Computed values

[DFT (r2SCAN)] Al₇Pt₄Ca₃ (No. 71): average volume per atom = 19 Å³/atom